Computed values

- clean (111) surface of aluminum, surface Al atom (bonded to 8 Al, and to C of the adsorbate; 0.2 Å above the adsorbate-free surface's top heavy atom; one of 2 alike) beside the adsorbed product of the step Me* → CH2* + H* (earlier: Me is adsorbed alone), areal coverage of 0.91 per square nanometer: r²SCAN+rVV10 (remark: the product may have lower forms) shortest Al–Al bond length 2.74 angstrom, longest Al–Al bond length 2.97 angstrom, Al(surface)-C(adsorbate) bond distance 2.00 angstrom